Simulation summary

| Crystal | System | Functional | Remark | Arrhenius activation energy of molecular desorption (250 °C) [eV] | Log10 of the prefactor of molecular desorption in s⁻¹ (250 °C) | Log10 of the rate constant of molecular desorption in s⁻¹ (150 °C) | Log10 of the rate constant of molecular desorption in s⁻¹ (250 °C) | Log10 of the rate constant of molecular desorption in s⁻¹ (350 °C) | Log10 of the rate constant of molecular desorption in s⁻¹ (450 °C) |
|---|---|---|---|---|---|---|---|---|---|
| amorphous Si$_{3}$N$_{4}$ film surface with NH$_{2}$ and NH site densities of 4.3 and 4.3 nm⁻², respectively | SiHCl3 adsorbed, cell footprint 1.16 nm² | transition-state theory on r2SCAN+rVV10 | not checked against measurements; includes a surface proton's move; one patch of a glass that a learned potential made; the slab has a lower form | 0.81 | 18.0 | 8.3 | 10.2 | 11.4 | 12.3 |